transition-state theory on PBEsol gives Co/Ti(0001) (single adatom, 3% biaxial compression) (remark: not checked against measurements; probably depends on the cell's size; the program warned about an electronic state; functionals disagree on its spin; the clean slab's structure differs between functionals) a k_hop per path along the easiest direction (T = 25 °C) of 6e+07 s⁻¹, a k_hop per path along the easiest direction (T = 100 °C) of 5.1e+08 s⁻¹, a k_hop per path along the easiest direction (T = 250 °C) of 5.9e+09 s⁻¹ and a k_hop per path along the easiest direction (T = 400 °C) of 2.3e+10 s⁻¹.
HSE06 on r2SCAN geometries gives an O atom (bonded to 2 Ga and 1 Zn; 3.94 Å from the defect) at interstitial H (charge +1; as a hydroxyl; nearest metals Ga at 2.4 Å, Zn at 2.5 Å, Ga at 2.6 Å, Ga at 3.0 Å and Ga at 3.1 Å) in gallium zinc oxide (amorphous, 2 Ga per 1 Zn) (remark: such values missed their lab check; a learned potential made the glass) a C_Q (e²qQ/h) of ¹⁷O of 5.08 MHz.
HSE06 predicts that Ca on Hf's site next to W on Hf's site in monoclinic HfO2 (space group P21/c) (charge +1, spin 1/2, about C1 symmetry, nucleus: O with 3 Hf at 2.04 to 2.16 Å, 2.61 Å from the atom with the most spin) (remark: this charge is never the stable one) has an a_iso(¹⁷O) of -16.0 MHz, an axial component of the ¹⁷O hyperfine tensor, (A∥ − A_iso)/2 of -15.6 MHz, a nuclear quadrupole coupling constant of ¹⁷O of -1.59 MHz, an asymmetry of the EFG tensor of 0.51, a Voronoi spin population of the atom of 0.090 electrons and a s-orbital spin population in the atom's PAW sphere of 0.003 electrons.
r2SCAN with HSE06 band edges gives Fe in an interstitial position in O₆Pb₂TiZr (space group R3m, No. 160) (remark: a lower state may be missing) a ZPL for capture of a valence-band hole (initial charge state +2) of 2.04 eV, a lattice relaxation energy for hole capture by the +2 charge state of 0.61 eV, an average phonon energy for hole capture in charge state +2 of 48 meV, a lower limit on the Huang–Rhys factor for hole capture by a center of charge +2 of 12.7, a classical barrier for nonradiative hole capture in charge state +2 of 0.85 eV and a FWHM at 300 K of the luminescence from hole capture by a centre of charge +2 of 0.47 eV.
r2SCAN with half a core hole predicts that an O atom (neighbours Zn at 1.99 Å (which has 4 O), In at 2.10 Å (5 O), In at 2.20 Å (5 O), In at 2.38 Å (5 O); 3.97 Å from the defect) at an O vacancy (charge +2; the missing O was bonded to 4 In; nearest metals In at 2.2 Å, In at 2.2 Å, In at 2.4 Å, In at 2.4 Å and In at 3.0 Å) in amorphous In-Zn oxide (In:Zn = 5:1) (remark: such values missed their lab check; a learned potential made the glass) has an O K-edge absorption onset shift relative to the same atom without the defect of -0.01 eV and an E_centroid(with defect) − E_centroid(without defect) for the same atom's O K-edge absorption of -0.11 eV.
harmonic transition-state theory on optB88-vdW//rev-vdW-DF2 gives HCOOH* → HCOO* + H* on Mo(110) already carrying 10.7 × 10¹⁴ CO/cm² (slab area 1.12 × 10⁻¹⁴ cm² per cell) (remark: the same calculation in rev-vdW-DF2 missed its lab check on clean surfaces' barriers) a lg(k_fwd/s⁻¹) at 200 °C of 6.4, a lg(k_fwd/s⁻¹) at 300 °C of 7.6, a lg(k_fwd/s⁻¹) at 400 °C of 8.5 and a base-10 logarithm of the per-site reverse rate constant in s⁻¹ at 300 °C and unit coverages of -0.9.
PBEsol on HSE06 geometries gives a pair made of C at the N position and C at the N position in wurtzite AlN (space group P6₃mc, No. 186) (charge +3, spin 1/2, about Cs symmetry, nucleus: Al with 4 N at 1.87 to 1.91 Å, 3.8 Å from the atom with the most spin, mean of 2 alike) a ²⁷Al quadrupolar coupling constant of -3.00 MHz and a Voronoi spin population of the atom of 0.002 electrons.
HSE06 on r2SCAN geometries gives a Zn atom (with a share of the trapped electrons; neighbours O at 1.97 and 2.09 Å; nearest metal Ga at 2.42 Å; 1.5 Å from the defect) at an O vacancy with one H 3.4 Å away (charge -1; as H on metal; the missing O was bonded to 1 Ga and 3 Zn; the metals nearest to the vacant site are Zn at 1.5 Å, Ga at 1.6 Å, Zn at 2.8 Å, Zn at 3.3 Å and Zn at 3.4 Å) in a-InGaZnO (In:Ga:Zn = 1:1:2) (remark: such values missed their lab check; a learned potential made the glass; metals trap two of the electrons, and in HSE06 such forms are almost never as stable as charge +1) a ⁶⁷Zn NMR quadrupolar coupling parameter C_Q of 43.1 MHz and an asymmetry ηQ of the quadrupole coupling tensor of 0.55.
r2SCAN+rVV10//rev-vdW-DF2 predicts that AlH(CH₃)₂ adsorbed on the Al/Sc-terminated (111) surface of Al₃Sc at an acetylacetonate precoverage of 2.5 nm⁻² (2.03 nm² cell, acac: acetylacetonate) (remark: the same calculation in rev-vdW-DF2 missed its lab check on clean surfaces) has an adsorption energy (negative values indicate binding) of -1.27 eV.
RPBE ΔSCF on r2SCAN+rVV10 geometries predicts that a C atom (in C14H17Ru; bonded to H and 2 C, and to 2 Ta of the surface) of reacted Ru(EtCp)2 (split into C14H17Ru (on Ta) and H (on Ta)) on bare Ta(110) (coverage 0.81 per nm²) (remark: its lab check passed, but had no case like this; other products may be lower) has a C 1s core-level binding energy (CLBE, Fermi-level reference, aligned to one measured peak) of 284.36 eV.
r²SCAN predicts that Ag in an interstitial position in rhombohedral LiNbO₃ (space group R3c, No. 161) (remark: the guest may have taken a host atom's site; this charge state isn't settled) has a closest silver–oxygen distance, charge state +3 of 2.12 Å.
r2SCAN+rVV10 on rev-vdW-DF2 geometries predicts that an ordered monolayer of the phosphonic acid C10H6F17O3P (R-PO(OH)2 → RPO3H* + ½ H2, R = 1H,1H,2H,2H-perfluorodecyl) on bare Ir(111) surface (2.62 molecules per square nanometre, with 1 in the computational cell) (remark: not checked against measurements; a thicker slab probably binds a little more strongly) has a per-molecule reaction energy ΔEr (from the uncoated surface and gaseous reactant, ΔEr < 0 favorable) of -2.02 eV.
HSE06+D3(BJ) predicts that an O vacancy with 2 N in place of 2 O beside it near the interface of amorphous HfO2 on monolayer MoS2 (1.1 Å from interface 1 on the amorphous HfO₂ side) (remark: one site in one model; involves a charge at which two N have bonded as N2 or its anion; the defect moves or rebonds away from this site; this method missed its lab check) has a 14N isotropic hyperfine interaction at the main spin-bearing atom, charge state +3 of 17.2 MHz.
DD-PBE0 on HSE06 geometries predicts that a pair made of H in an interstitial position and Ca at the Y position in cubic O₃Y₂ (space group Ia3̄, No. 206) (charge -1, spin 1/2, on the Y site with 6 O at a mean 2.28 Å, about C1 symmetry, nucleus: O with 4 Y at 2.26 to 2.31 Å and 1 H at 2.50 Å, 2.5 Å from the atom with the most spin) (remark: this charge is never the stable one) has an a_iso(¹⁷O) of -15.1 MHz, an axial component of the ¹⁷O hyperfine tensor, (A∥ − A_iso)/2 of -8.62 MHz, a nuclear quadrupole coupling constant of ¹⁷O of -0.82 MHz and a Voronoi spin population of the atom of 0.048 electrons.
rev-vdW-DF2 predicts that PF₃/PtSi(011) (b < a < c setting, Si-terminated) with 10.1 Si/nm² preadsorbed (slab area 1.58 × 10⁻¹⁴ cm² per cell) has a length of the F–P bond in the adsorbed state of 1.60 Å.
r2SCAN+rVV10 on r2SCAN geometries gives an Na atom dissolved interstitially in amorphous Y₂O₃ (+1 charge state, Fermi level at the middle of the gap, averaged over supercells using the most stable site in each) (remark: not checked against measurements; a learned potential made the glass; the glass settled further in some cells) an E_sol (ref. bulk Na) of -1.64 eV.